an isolated Zn adatom at a close-packed step edge of Ag(100) was studied in transition-state theory on RPBE with r²SCAN+rVV10's prefactor (remark: the same calculation in r2SCAN+rVV10 missed its lab check on barriers), where its Γ_hop per path on the terrace at 25 °C equals 1.2e+09 s⁻¹, its Γ_hop per path on the terrace at 100 °C equals 6.3e+09 s⁻¹, its Γ_hop per path on the terrace at 250 °C equals 4.1e+10 s⁻¹ and its Γ_hop per path on the terrace at 400 °C equals 1.2e+11 s⁻¹.
Within TASK on r²SCAN geometries, rhombohedral InGaZnO4 (R3m) with Sb substituting for 25% of the Ga (3.1×10²¹ dopants per cm³) (crystal with Ga and Zn in separate layers, periodic array of neutral dopants, at the undoped r2SCAN lattice, site symmetry m, no spin-orbit coupling) (remark: not checked against measurements; other states lie between the host-like edges) is found to have a calculated E_g(doped) − E_g(undoped), taken between host-like band edges of 0.847 eV.
Within PBEsol on r²SCAN+rVV10 geometries, a freestanding (101)-oriented tetragonal HfO2 (P42/nmc) thin film with a thickness of 8 cation layers (indexed on a 3.6 × 3.6 × 5.2 Å cell, with 4 H2O taken up on each face per 45 Å² cell) (remark: not checked against measurements) is found to have a parent-crystal ΔE vs. bulk monoclinic (P21/c) of 134.8 meV per cation.
a near-interface O_3≡Si• defect in the nitrided SiO2/Si-strained Si0.75Ge0.25(110) stack (6.1 Å into the amorphous SiO2 from interface 1, total charge 0, reaction: Si• + HF → Si-F + H) was studied in RPBE + transition-state theory with a kT/h prefactor (remark: one path at one site in one model; the released atom ends up bonded, not free; the reactants have a lower arrangement; not checked against measurements), where its log10 of the ZPE-corrected forward rate constant in s⁻¹ at 125 °C equals 3.3 and its log10 of the ZPE-corrected forward rate constant in s⁻¹ at 400 °C equals 7.4.
A Zn atom (bonded to 4 O; 2.68 Å from the defect) at an O vacancy holding one H (charge -1; as H on metal; the missing O was bonded to 3 Ga; nearest metals Ga at 1.5 Å, Ga at 1.9 Å, Ga at 2.0 Å, Zn at 2.5 Å and Zn at 3.4 Å) in amorphous gallium-zinc oxide (1:2 Ga:Zn) was studied in r²SCAN (remark: such values missed their lab check; a learned potential made the glass; it may ionize in a larger cell; metals trap two of the electrons, and in HSE06 such forms are almost never as stable as charge +1), where its ⁶⁷Zn C_Q equals 31.1 MHz and its quadrupole asymmetry parameter η equals 0.06.
Within PBE0-D3(BJ)//ωB97X-D3(BJ), the gas-phase protolysis AlH(CH3)F + HF → AlHF2 + CH4 (remark: the same calculation in ωB97M-V missed its lab check on activation energies) is found to have an enthalpic barrier at 298 K from infinitely separated reactants along the singlet reaction path of -29.5 kJ/mol.
Within r²SCAN+rVV10, the band of the N-H stretch of weakly hydrogen-bonded NH bonded to two Si (one mode per cell) at the reacting site after the step N-H* + SiHCl3 → N-SiHCl2* + HCl on (0001) surface of β-Si3N4 bearing 6.0 NH2 and 6.0 NH per square nanometer (1.5 nm² cell) (remark: not checked against measurements; the product may have lower forms) is found to have an integrated IR absorption intensity per cell, polarised along the surface normal of 13 km/mol.
Within ωB97M-V/C-PCM//B3LYP-D4, Ti-O bond breaking by H2O in the water-solvated Ti(OH)3-OTi(OH)3 cluster model of TiO2 (4 further explicit waters, in pure water, hydrolysis) (remark: this method missed its lab check; includes the metal's uptake of water; the metal may hold too few waters; forms with a further bridge, which can be much lower, were left out) is found to have a ΔG of the reactant complex vs. separated reactants (25 °C) of -10.7 kJ/mol, a ΔG‡ (Ti–O cleavage, 25 °C, vs. separated reactants) of 40.0 kJ/mol and a ΔG of the product complex vs. separated reactants (25 °C) of 31.4 kJ/mol.
Within HSE06 ΔSCF on r²SCAN+rVV10 geometries, a C atom (in C8H24HfN4; bonded to 3 H and N; C-N 1.48 Å; one of 2 alike) of reacted Hf(NMe2)4 (turned into C8H24ClHfN4 (with Cl from the slab, on Si)) on Si0.5Ge0.5(100)-(2×1), with one Cl on each dimer atom (coverage 0.82 per nm²) (remark: not checked against measurements; one random arrangement of the alloy; other products may be lower) is found to have a core-level C 1s binding-energy shift relative to C bonded to 3 H and N in gaseous Hf(NMe2)4, a mean over 8 such atoms of -0.30 eV.
Al(CH3CH(CH2)CH3)3/RuAl(110) (Al/Ru-terminated) was studied in rev-vdW-DF2, where its adsorption zero-point energy difference, adsorbed minus free state equals -0.11 eV, its Bader net charge Q_ads equals 0.16 e, its change in work function due to adsorption of one adsorbate per 1.77 nm² equals -0.62 eV and its ω_max of the adsorbate (harmonic) equals 3004 cm^-1.
Within HSE06, O interstitial near the amorphous Al2O3/amorphous InGaZn4O7 interface (0.1 Å into the amorphous Al2O3 from interface 1, bonded to 2 O at charge +2, bonded to 2 Al + 3 Zn at charge -2) (remark: one site in one model; the defect moves or rebonds away from this site; this method missed its lab check) is found to have an isotropic part of the 17O hyperfine tensor at the atom with the largest spin, charge state -1 of -32.4 MHz.
V_W-mediated Ta_W diffusion in bcc W (path: the lowest for long-range travel) was studied in PBEsol, where its E_mig equals 1.74 eV.
Within r²SCAN, GeTe [R3m, No. 160] (polar rhombohedral structure, in tension along [2-1-13], other stresses relaxed) is found to have a d(Ge–Te) of the most stretched bond at tensile strain ε = 0% of 3.297 Å, a d(Ge–Te) of the most stretched bond at tensile strain ε = 1% of 3.326 Å, a d(Ge–Te) of the most stretched bond at tensile strain ε = 2.5% of 3.373 Å, a d(Ge–Te) of the most stretched bond at tensile strain ε = 5% of 3.456 Å, a d(Ge–Te) of the most stretched bond at tensile strain ε = 7.5% of 3.535 Å and a d(Ge–Te) of the most stretched bond at tensile strain ε = 8.8% of 3.568 Å.
Ga in place of one Si atom 3.4 Å below the Si/Ti-terminated TiSi(210) surface (axes b < c < a) was studied in rev-vdW-DF2 (remark: this method missed its lab check on pure metals), where its substitutional impurity formation energy (μ_Ga set by gaseous GaH3 minus 3/2 H2, μ_Si by bulk solid Si) equals -0.82 eV and its ΔE_seg (this site minus the equivalent site at 5.0 Å depth) equals 0.07 eV.
Within r²SCAN+rVV10, the etch step (*O)SiF3 + HF(g) + NH3(g) → *OH + NH3(g) + SiF4(g) (HF breaking the last Si-O back bond, with NH3 as the proton's relay; once the site has reacted with 1 HF) on α-quartz SiO2(0001) with 9.7 geminal silanols per nm² (1.44 nm² cell) is found to have a zero-point correction to the activation barrier (from an intermediate) of -0.07 eV, a ZPE(TS) − ZPE(separated reactants) of 0.21 eV and a ΔZPE of reaction (separated reactants → separated products) of 0.08 eV.
interstitial O in a-InGaZnO4 cooled at a rate of 3 K ps⁻¹ (at a site where it rests at charge 0 as a peroxide ion, with O bonded to Ga at 2.01 Å, In at 2.19 Å, In at 2.30 Å, and O bonded to Zn at 1.96 Å, In at 2.42 Å) was studied in HSE06 (relaxed in HSE06) (remark: a learned potential made the glass; not checked against measurements, and a related check on crystals missed; the RPA puts such levels lower in energy; one site in one model), where its transition level ε(0/-2) measured down from the CBM equals 0.93 eV.